DFT results

With rev-vdW-DF2, we obtain for the surface reaction HCOOH* → HCO* + OH* on the (0001) facet of Ru precovered with 0.6 p-cymene nm⁻² (1.59 nm² cell, cymene: p-cymene) a d_TS(C-O), breaking bond of 1.93 Å, a magnitude of the imaginary vibrational wavenumber at the saddle point, slab kept rigid of 285 1/cm, a Q_ads^TS (Bader, net) of -0.80 e and a zero-point energy correction to the forward activation energy of -0.05 eV.